DFT results

compound & case & functional & remark & result \\
\hline
Pca2₁ ZrO$_{2}$:C (3.12% anion-site substitution, 3.12% of O sites vacant for charge compensation) & zero stress, Zr$_{32}$C$_{2}$O$_{60}$ supercell, homogeneous switching with the polar and spacer layers exchanging roles & DFT (LDA) & not checked against measurements & barrier height for polarization switching 49.4 meV per formula unit; energy of the polarization-reversed state with respect to the starting state, for a fixed dopant arrangement 48.1 meV per formula unit; c-axis spontaneous polarization, half the polarization change on switching 47.5 μC/cm2 \\
polar orthorhombic (Pca21) HfO$_{2}$ with Y on 12.5% of the cation sites and compensating vacancies on 3.12% of the O sites & (111) epitaxial film, biaxial strain of 0%, alloy modelled by one Hf$_{28}$Y$_{4}$O$_{62}$ SQS, spatially uniform switching where the spacer layers turn polar and the polar layers turn into spacers & DFT (PBEsol) & not checked against measurements & barrier height for polarization switching 46.9 meV per formula unit; energy of the polarization-reversed state with respect to the starting state, for a fixed dopant arrangement 40.9 meV per formula unit; c-axis spontaneous polarization, half the polarization change on switching 42.5 μC/cm2 \\
Pca2₁ ZrO$_{2}$ with La on 6.25% and Nb on 6.25% of the cation sites & Zr$_{28}$La$_{2}$Nb$_{2}$O$_{64}$ SQS (one configuration), (001) film strained biaxially by -2%, collective polarization reversal, o-t-o path & r²SCAN+rVV10 & not checked against measurements & barrier height for polarization switching 26.8 meV per formula unit; energy of the polarization-reversed state with respect to the starting state, for a fixed dopant arrangement -7.0 meV per formula unit; c-axis spontaneous polarization, half the polarization change on switching 57.5 μC/cm2 \\
Pca2₁ Hf$_{0.5}$Zr$_{0.5}$O$_{2}$ with Si on 3.12% and Ce on 3.12% of the cation sites & fully relaxed, one Hf$_{15}$Zr$_{15}$SiCeO$_{64}$ SQS, lowest unconstrained polarization switching pathway found for 32 f.u. & DFT (r2SCAN) & not checked against measurements & barrier height for polarization switching 13.0 meV per formula unit \\
polar orthorhombic (Pca21) HfO$_{2}$ with Sc on 6.25% of the cation sites and compensating vacancies on 1.56% of the O sites & (001) epitaxial film, biaxial strain of 0%, alloy modelled by one Hf$_{30}$Sc$_{2}$O$_{63}$ SQS, spatially uniform switching where the spacer layers turn polar and the polar layers turn into spacers & r²SCAN+rVV10 & not checked against measurements & barrier height for polarization switching 70.2 meV per formula unit; energy of the polarization-reversed state with respect to the starting state, for a fixed dopant arrangement 11.9 meV per formula unit; c-axis spontaneous polarization, half the polarization change on switching 50.4 μC/cm2 \\
polar orthorhombic (Pca21) ZrO2 with uncompensated vacancies on 1.56% of the O sites & (001) film at +2% biaxial strain, Zr32O63 cell, uniform polarization reversal through the tetragonal structure & HSE06 on r²SCAN+rVV10 geometries & not checked against measurements & barrier height for polarization switching 40.5 meV per formula unit \\
S-substituted polar orthorhombic HfO$_{2}$ (Pca2_1) with S on 6.25% of the anion sites & Hf$_{32}$O$_{60}$S$_{4}$ cell at zero stress, coherent polarization reversal along the Pbcm pathway, O ions moving across the cation planes & DFT (PBEsol) & not checked against measurements & barrier height for polarization switching 91.9 meV per formula unit; energy of the polarization-reversed state with respect to the starting state, for a fixed dopant arrangement -0.2 meV per formula unit; c-axis spontaneous polarization, half the polarization change on switching 55.3 μC/cm2 \\
wurtzite GaN with Nd on 25% of the cation sites & stress-free, one quasi-random Ga36Nd12N48 cell, uniform polarization reversal through the layered hexagonal structure & DFT (LDA) & not checked against measurements & barrier height for polarization switching 350.4 meV per formula unit; energy of the polarization-reversed state with respect to the starting state, for a fixed dopant arrangement 12.1 meV per formula unit; c-axis spontaneous polarization, half the polarization change on switching 115.4 μC/cm2 \\
Mg and Zr co-doped wurtzite AlN (16.7% and 16.7% of cation sites, respectively) & (0001) film, ε$_{xx}$ = ε$_{yy}$ = 0%, single SQS cell (Al$_{32}$Mg$_{8}$Zr$_{8}$N$_{48}$), lowest unconstrained switching pathway found, 48 f.u. switched & HSE06 on r²SCAN+rVV10 geometries & not checked against measurements & barrier height for polarization switching 58.5 meV per formula unit \\
tin-doped ZrO$_{2}$ in the polar Pca2_1 phase, Sn on 6.25% of cation sites & Zr$_{30}$Sn$_{2}$O$_{64}$ SQS (one configuration), (001) film strained biaxially by +2%, collective polarization reversal, o-t-o path & r²SCAN+rVV10 & not checked against measurements; the band's highest image may be no saddle; the tetragonal structure is no minimum here, so the path may pass by others & barrier height for polarization switching 37.4 meV per formula unit \\
w-ZnO with 4.17% Ce and 4.17% compensating vacancies on the cation sublattice & stress-free, single Zn$_{44}$Ce$_{2}$O$_{48}$ special quasirandom structure, collective polarization reversal through the hexagonal-BN-like intermediate & DFT (r2SCAN) & not checked against measurements; includes an atom's hop to another site & barrier height for polarization switching 125.5 meV per formula unit; energy of the polarization-reversed state with respect to the starting state, for a fixed dopant arrangement 9.0 meV per formula unit; c-axis spontaneous polarization, half the polarization change on switching 87.8 μC/cm2 \\
polar orthorhombic (Pca21) ZrO2 with Be on 3.12% of the cation sites and compensating vacancies on 1.56% of the O sites & (111) film at 0% biaxial strain, one quasi-random Zr31BeO63 cell, uniform polarization reversal with oxygen crossing the cation planes, through Pbcm & HSE06 on r²SCAN+rVV10 geometries & not checked against measurements & barrier height for polarization switching 176.7 meV per formula unit \\
polar orthorhombic (Pca21) Hf0.5Zr0.5O2 with uncompensated vacancies on 3.12% of the O sites & (111) film at 0% biaxial strain, one quasi-random Hf16Zr16O62 cell, uniform polarization reversal with the polar and spacer layers swapping roles & DFT (PBEsol) & not checked against measurements & barrier height for polarization switching 63.0 meV per formula unit; energy of the polarization-reversed state with respect to the starting state, for a fixed dopant arrangement 14.8 meV per formula unit; c-axis spontaneous polarization, half the polarization change on switching 55.5 μC/cm2 \\
Al,Gd-codoped polar orthorhombic (Pca2_1) Hf$_{0.5}$Zr$_{0.5}$O$_{2}$ with Al on 3.12% and Gd on 3.12% of the cation sites and compensating vacancies on 1.56% of the O sites & zero external stress, single Hf$_{15}$Zr$_{15}$AlGdO$_{63}$ SQS cell, concerted ferroelectric switching via tetragonal geometry & HSE06 on r²SCAN+rVV10 geometries & not checked against measurements & barrier height for polarization switching 37.8 meV per formula unit \\
Zn and Ti co-doped wurtzite AlN (8.33% and 8.33% of cation sites, respectively) & (0001) film, ε$_{xx}$ = ε$_{yy}$ = -2%, single SQS cell (Al$_{40}$Zn$_{4}$Ti$_{4}$N$_{48}$), lowest unconstrained switching pathway found, 48 f.u. switched & r²SCAN+rVV10 & not checked against measurements & barrier height for polarization switching 89.7 meV per formula unit \\
polar orthorhombic (Pca21) HfO$_{2}$ with In on 6.25% of the cation sites and compensating vacancies on 1.56% of the O sites & (001) layer under equibiaxial strain of -2%, one Hf$_{30}$In$_{2}$O$_{63}$ special quasi-random cell, domain-wall-free switching through Pbcm with oxygen displaced across the cation layers & DFT (r2SCAN) & not checked against measurements & barrier height for polarization switching 169.7 meV per formula unit; energy of the polarization-reversed state with respect to the starting state, for a fixed dopant arrangement 10.4 meV per formula unit; c-axis spontaneous polarization, half the polarization change on switching 68.3 μC/cm2 \\